Computed values

## (110) MgO surface in Fm-3m, no. 225, 9.0 Å thick film
r2SCAN+rVV10 results
remark: doubtful: it includes the strain energy of another functional's geometry
surface energy: 2.64 J/m2
measured: MgO (Fm-3m): surface energy = 1.2 J/m² (298 K)

## (101) delta′-Ti2N surface in I4_1/amd, no. 141, 11.2 Å thick film
PBEsol results
work function: 2.86 eV

## AlNbO4 in Pnc2, Si substituting for Al, 1 in 4
r2SCAN results
theoretical widest gap near the Fermi level: 2.996 eV
theoretical gap between filled and empty levels: 0.000 eV

## (11-20) HfTa2O6 surface in P-3m1, no. 164, 7.2 Å thick film
PBEsol results
mean distance to the nearest neighbour: 1.981 Å
distance between the film's outermost nuclei: 6.102 Å
shortest distance between two atoms: 1.839 Å

## ordered Ge1.5Si1.5N4 in P-6, no. 174, In_{Si}, 1 in every 6 substituted
PBE+D3(BJ) results
remark: doubtful: the moment doesn't fit the electron count, so bands are partly filled on this k-mesh
net spin moment of the cell: 0.852 μB
largest spin moment on one atom: 0.127 μB

## (110) B2 NiAl surface, 8.1 Å thick film
PBEsol results
density of states within about 0.2 eV of the Fermi level: 0.491 states/eV per atom

## (010) TaNb2N3 surface in Amm2, no. 38, 5.9 Å thick film
MACE-MPA-0 (machine-learned potential) results
surface energy: 2.46 J/m2

## YAl4N5 in Immm, no. 71
SevenNet-l3i5+D3(BJ) (machine-learned potential) results
volume: 9.6 Å³/atom

## KCaCO3F in P-6m2, no. 187, Ba_{K}, 1 in every 4 substituted
r2SCAN results
substitution energy: 0.82 eV

## (100) LaRh2B2C surface in I4/mmm, no. 139, 3.9 Å thick film
PBEsol results
mean distance to the nearest neighbour: 1.855 Å
distance between the film's outermost nuclei: 1.853 Å
shortest distance between two atoms: 1.475 Å

## beta-Si3N4
HSE06@PBE results
theoretical smallest direct gap: 6.037 eV
measured: Si3N4 (c (cubic), Fd-3m): band gap = 4.8 eV

## WSSe in Cm, no. 8
optB88-vdW results
remark: doubtful: it includes the strain energy of another functional's geometry
energy of formation: -0.73 eV/atom

## (110) ordered Sc0.5In0.5N surface in P4/mmm, no. 123, 9.2 Å thick film
LDA results
surface energy: 1.23 J/m2

## HfZrTiS6 in R3, no. 146
GLLB-SC results
mean electron mass: 0.74 m_e

## (110) PbSn4Se5 surface in I4/mmm, no. 139, 12.0 Å thick film
PBE results
remark: doubtful: it includes the strain energy of another functional's geometry
surface energy: 0.07 J/m2

## hcp Y in P63/mmc, (0001) surface, 16.7 Å film
LDA results
density of states within about 0.2 eV of the Fermi level: 2.101 states/eV per atom

## ScVAs2Br2 in Pm, no. 6, free-standing 2D crystal, number of layers: 2
PBE+D3(BJ) results
theoretical band gap: 0.54 eV

## Zn5CdS2Se4 in R3, no. 146
r2SCAN results
density: 5.020 g/cm³
mean distance to the nearest neighbour: 2.405 Å
lattice constant a: 6.903 Å
lattice constant c: 19.70 Å
mean distance from Cd to its 4 nearest neighbours: 2.585 Å
mean distance from Zn to its 4 nearest neighbours: 2.425 Å

## ordered AlSe0.5S0.5 in P-6m2, no. 187, neutral V_{Al} (next to 1 Al and 3 S), 32-atom supercell
PBE+D3(BJ) results
remark: doubtful: the moment doesn't fit the electron count, so bands are partly filled on this k-mesh
net spin moment of the cell: 0.556 μB
largest spin moment on one atom: 0.037 μB

## SC16 GaAs in Pa-3, no. 205, neutral V_{As}, 32-atom supercell, As-rich conditions
PBEsol results
defect formation energy: 2.02 eV

## PbCdSeS in I-4m2, no. 119
LDA results
density: 7.664 g/cm³
mean distance to the nearest neighbour: 2.795 Å
lattice constant a: 5.725 Å
lattice constant c: 11.39 Å
mean distance from S to its 6 nearest neighbours: 2.833 Å
mean distance from Se to its 6 nearest neighbours: 2.883 Å

## Si3CGe2 in I-4m2, no. 119
PBE results
remark: doubtful: it includes the strain energy of another functional's geometry
energy of formation: 0.32 eV/atom

## (010) TiIrSi2 surface in P2_1/m, no. 11, 6.0 Å thick film
r2SCAN results
density of states within about 0.2 eV of the Fermi level: 0.620 states/eV per atom

## (11-20) SrAgAs surface in P6_3/mmc, no. 194, 6.7 Å thick film
PBE results
work function: 4.07 eV